Calculated properties

| Compound | System | Theory | Ge-F distance at the transition state (a bond that the reaction forms) [Å] | Ge-H distance at the transition state (a bond that the reaction forms) [Å] | F-H distance at the transition state (a bond that the reaction breaks) [Å] | Ge-Ge distance at the transition state (a bond that the reaction breaks) [Å] | Lower bound on the transition state's imaginary frequency [cm-1] |
|---|---|---|---|---|---|---|---|
| hydrogen-passivated Ge(100)-2×1 surface with one hydrogen atom on each dimer atom | etch step (*Ge)2(*GeH)Ge(OH) + HF(g) → (*Ge)(*GeH)GeF(OH) + *GeH (HF breaking the Ge-Ge back bond), in-plane cell area of 1.28 nm² | r2SCAN+rVV10 | 2.06 | 1.86 | 1.12 | 3.11 | 500 |